compound, system, theory, remark, log10[uptake rate on Mo(110) / uptake rate on AlN] at 250 °C, log10[uptake rate on Mo(110) / uptake rate on AlN] at 400 °C, log10[uptake rate on Mo(110) / uptake rate on AlN] at 550 °C
clean Mo(110) vs. AlN(0001) with 75% of the top-layer Al atoms capped by NH₂ and the other 25% by NH₃, "initial uptake of MoCl5 after the inhibitor acetylacetone (enol) (100 Pa; a layer with a one-molecule gap in each cell wherever it stays), gas-phase precursor at a pressure of 10 Pa", transition-state theory on r2SCAN+rVV10 (no better than guessing on published processes), "this method missed its lab check on sticking probabilities; first steps on ideal surfaces, not a film's selectivity; this approach missed its lab check on selectivity; uptake on AlN may be too low; uptake on Mo(110) may be too high", 3.2, 3.6, 3.8